Simulation summary

An O atom (bonded to 2 In and 1 Zn; 2.81 Å from the defect) at interstitial H (charge -1; as H on metal; nearest metals Zn at 1.7 Å, In at 1.9 Å, Zn at 2.5 Å, Zn at 3.2 Å and In at 3.3 Å) in amorphous In-Zn-O with In:Zn = 1:1 was studied in r2SCAN (remark: not checked against measurements; a learned potential made the glass; usually not the lowest form at this charge; without the cell's charged background, about 0.2 eV higher per unit of positive charge; with the core hole its sign may differ), where its O 1s BE shift (initial state only) vs. mean O BE of the defect-free film equals -0.36 eV and its O 1s binding energy shift in the initial-state approximation, relative to the same atom without the defect equals -0.01 eV. Within rev-vdW-DF2, a 3-layer stack of GaS in AbbA CaaC AbbA stacking (sites lettered from the bottom, anions in capitals) (remark: not checked against measurements) is found to have a ⟨φ⟩_2 − ⟨φ⟩_1 (layer averages of the electrostatic potential at the atoms, numbered from the lowest layer) of 22.6 mV and a ⟨φ⟩_3 − ⟨φ⟩_2 (layer averages of the electrostatic potential at the atoms, numbered from the lowest layer) of -22.6 mV. Within LAK with a full core hole on r2SCAN geometries, an O atom (neighbours In at 2.11 Å (which has 6 O), In at 2.12 Å (6 O), In at 2.21 Å (6 O)) in amorphous In-Ga-Zn-O (In:Ga:Zn = 5:1:3) (defect-free, quenched sample 1, 1 eV broadening, energy scale calibrated to ZnO's measured peak) (remark: not checked against measurements; a learned potential made the glass) is found to have a cross section at the 1st of 5 maxima in the O K-edge NEXAFS spectrum of 0.85 Mb, an O K-edge absorption cross section at the 2nd of 5 peaks of 0.70 Mb, a photoabsorption cross-section σ at the 3rd of 5 O K-edge peaks of 0.71 Mb, a cross section at the 4th of 5 maxima in the O K-edge XANES of 0.41 Mb and a cross section at the 5th of 5 maxima in the O K-edge XANES of 0.43 Mb. Within PW6B95-D3(BJ)//ωB97X-D3(BJ), the reactant adduct of the vapor-phase abstraction step InF3 + CH3 → InF2 + CH3F (doublet) (remark: not checked against measurements) is found to have a relative enthalpy ΔH at 298 K (isolated reactants taken as zero) of -52.4 kJ/mol. Within RPBE//r2SCAN+rVV10, an inhibitor layer of trimethoxy(phenyl)silane (bound by SiPh(OMe)3 → SiC9H13O3* + ½ H2) on bare W(110) (1.48 nm² cell) (remark: r2SCAN+rVV10 missed its lab check on layers' densities and losses; a molecule has in effect broken) is found to have a saturation density of molecules, until sites are exhausted or further molecules bind over 2.0 eV more weakly than the first of 1.3 molecules per nm². An ordered monolayer of the phosphonic acid C10H6F17O3P (R-PO(OH)2 → RPO3H* + H*, R = 1H,1H,2H,2H-perfluorodecyl, H* on a surface anion) on bare m-WO3(001) surface (1.84 molecules per nm², 1 per cell) was studied in rev-vdW-DF2 (remark: not checked against measurements; protons moved, so the layer isn't quite the equation's product), where its grafting energy per molecule from the vapour onto the ungrafted surface (favourable when negative) equals -2.66 eV and its area-normalized reaction energy with respect to the uncoated substrate and the vapor (negative values favorable) equals -4.9 eV/nm². an additional ruthenium atom in the amorphous MgSiO3 matrix (charge +1, mean over cells) was studied in r2SCAN+rVV10 on r2SCAN geometries (remark: not checked against measurements; a learned potential made the glass; a lower path may be missing), where its Em (10 Å, from lowest-energy site) equals 2.13 eV. Within ωB97X-D3(BJ), the gas-phase reaction Al(CH3CH(CH3)O)(CH3)2 + Si(OCH3)(OSiH3)3 → Al(OSi(OSiH3)3)(CH3CH(CH3)O)(CH3) + C2H6 (second reactant: a molecular model of a methoxy group; surface modeled: silica) is found to have an interatomic distance for the second product's new C-C bond of 1.53 Å, a MBO(C–C) for the new bond in product 2 of 1.09 and a Hirshfeld partial charge on C at the reaction center of the second product of -0.12 e. the dissociative attachment process e + Mo(CF3)F5 → F + Mo(CF3)F4⁻ in the gas phase was studied in ωB97M-V//ωB97X-D3(BJ) (remark: not checked against measurements), where its 0 K thermochemical threshold energy equals -0.47 eV. Within PBEsol ΔSCF on r2SCAN geometries, the V_{O}–N_{O} center in tetragonal GeO2 (charge +1, atom: Ge with 4 O at 1.78 to 1.92 Å and 1 N at 1.79 Å, 1.8 Å from the defect) (remark: such values missed their lab check) is found to have a change in germanium 2p binding energy from its perfect-crystal value of 0.22 eV. Within r2SCAN+rVV10//rev-vdW-DF2, MoO(C2H5)Cl2(ads) on Mo(110) (remark: the same calculation in rev-vdW-DF2 missed its lab check) is found to have an E_form (ref. Mo(s), CH4(g), HCl(g), H2O(g), H2(g)) of -3.65 eV. Within PBE0-D3(BJ)//ωB97X-D3(BJ), the gas-phase ion-pair formation e⁻ + Pt(MeCp)Me3 → Pt(MeCp)Me2⁺ + CH3⁻ + e⁻ (remark: not checked against measurements) is found to have a 0 K thermochemical threshold energy of 8.88 eV.